Simulation summary

Pt4S3Se5 (P3m1), +3% biaxial strain in the (0001) plane, other dimensions held / r2SCAN+D3(BJ) / mean NN distance 2.490 angstrom / minimum first-shell distance around S 2.459 angstrom / distance from sulfur to the furthest atom in its first coordination sphere 2.460 angstrom
Rb2SCl4IBr (I4, tetragonal), in the unit cell of K2SCl4IBr / DFT (r2SCAN) / mean NN distance 2.674 angstrom / mean bond length between the Rb site and its 12 nearest neighbours 3.610 angstrom